At the r2SCAN+rVV10 level, neutral antisite Co on the Al sublattice (CoAl) in Heusler AlCo2Hf (32-atom cell) shows a DOS within ~0.4 eV of EF of 0.457 states/eV per atom, a near-EF spin polarization of 37.18 %, a net spin magnetic moment per cell of 10.46 μ_B and a largest on-site spin moment of 1.972 μ_B.
At the optB88-vdW level, a Sb dopant on a Te site (SbTe) in monoclinic ordered HfSe1.5Te0.5 (#12) (1 in 4) shows a DOS within ~0.4 eV of EF of 0.203 states/eV per atom.
According to r2SCAN+SOC, Si substituting for Ti in γ-TiAl (P4/mmm) (1 in 16) has a DOS within ~0.4 eV of EF of 0.725 states/eV per atom.
According to GGA-PBEsol, a neutral vacancy on the Cr sublattice (VCr) (next to 8 Cr) in tetragonal Cr3W (#123) (32-atom cell) has a DOS within ~0.4 eV of EF of 0.774 states/eV per atom, a net spin magnetic moment per cell of 0.000 μ_B and a largest on-site spin moment of 0.000 μ_B.
According to SOGGA, a Cd dopant on a Mg site (CdMg) (next to 10 Mg) in monoclinic PdMg11Ca (#12) (4.55% Cd) has a DOS within ~0.4 eV of EF of 0.475 states/eV per atom.
According to HSE, a Ti dopant on a Sc site (TiSc) in tetragonal ScY4As5 (#87) (1 in 4) has a DOS within ~0.4 eV of EF of 0.108 states/eV per atom.
At the vdW-DF3-opt1 level, neutral antisite Zn on the La sublattice (ZnLa) in rhombohedral ZnAg2La (#166) (32-atom cell) shows a DOS within ~0.4 eV of EF of 0.589 states/eV per atom.
According to GGA-PBEsol, a Ge dopant on an As site (GeAs) in tetragonal Ti3As (#82) (12.5% Ge) has a DOS within ~0.4 eV of EF of 0.924 states/eV per atom.
According to optB88-vdW, a neutral vacancy on the La sublattice (VLa) (next to 2 Pt, 1 Rh and 3 Te) in monoclinic PtRhLa4Te2 (#10) (32-atom cell) has a DOS within ~0.4 eV of EF of 0.590 states/eV per atom.
According to MS2, orthorhombic GeSiC3 (#44) has a DOS within ~0.4 eV of EF of 0.087 states/eV per atom.
According to GGA-PBEsol, a neutral Ti-on-Al antisite (next to 5 Al, 8 Co and 1 Ti) in TiCo5Al4 (P4/mmm) (40-atom cell) has a DOS within ~0.4 eV of EF of 0.646 states/eV per atom and a largest on-site spin moment of 0.215 μ_B.
According to r²SCAN, a Cu dopant on an Au site (CuAu) (next to 10 Au and 2 Sn) in rhombohedral SnAu5 (#155) (1 in 20) has a DOS within ~0.4 eV of EF of 0.279 states/eV per atom.
According to r2SCAN+SOC, a Sb dopant on a Si site (SbSi) (next to 8 Mo and 2 P) in tetragonal Mo10Si5P (#97) (1 in 15) has a DOS within ~0.4 eV of EF of 0.679 states/eV per atom.
At the GGA-PBEsol level, a neutral Ru vacancy (site 1 of 11) in Ru15Rh (Amm2) (48-atom cell) shows a DOS within ~0.4 eV of EF of 0.851 states/eV per atom.
At the r²SCAN level, triclinic Pd2LaMg10 (#2) shows a DOS within ~0.4 eV of EF of 0.489 states/eV per atom.
According to r²SCAN, neutral antisite Se on the Sb sublattice (SeSb) (site 1 of 2) in orthorhombic Sc5Sb4Se (#71) (30-atom cell) has a DOS within ~0.4 eV of EF of 0.350 states/eV per atom.
At the DFT-LDA level, a vanadium dopant on a Cr site in cubic ZnAgCr4S8 (#216) (25% V) shows a DOS within ~0.4 eV of EF of 0.447 states/eV per atom, a near-EF spin polarization of 77.54 %, a net spin magnetic moment per cell of 9.9 μ_B and a largest on-site spin moment of 2.571 μ_B.
According to WC, a neutral vacancy on the Ge sublattice (VGe) in rhombohedral Mn3Ta2Ge (#166) (24-atom cell) has a DOS within ~0.4 eV of EF of 1.114 states/eV per atom, a near-EF spin polarization of 35.61 %, a net spin magnetic moment per cell of 12.09 μ_B and a largest on-site spin moment of 1.322 μ_B.
According to DFT-LDA, tetragonal Zn8Pt (#139) has a DOS within ~0.4 eV of EF of 0.273 states/eV per atom.
According to HSE, a neutral vacancy on the La sublattice (VLa) in tetragonal Ir4La2GeAs3 (#115) (30-atom cell) has a DOS within ~0.4 eV of EF of 0.367 states/eV per atom.
According to DFT-LDA, Ni4GeSi (Pmn21) has a DOS within ~0.4 eV of EF of 0.438 states/eV per atom.
At the AM05 level, Ca substituting for Ga in L12 Fe3Ga (Pm-3m) (1 in 8) shows a DOS within ~0.4 eV of EF of 0.739 states/eV per atom, a near-EF spin polarization of -40.34 %, a net spin magnetic moment per cell of 55.93 μ_B and a largest on-site spin moment of 2.359 μ_B.
According to vdW-DF2, Mg substituting for Ag in La5Ag2Sb (I4/mcm) (1 in 8) has a DOS within ~0.4 eV of EF of 1.403 states/eV per atom.
At the r²SCAN level, monoclinic ordered PtSe1.5Te0.5 (#12) shows a DOS within ~0.4 eV of EF of 0.278 states/eV per atom.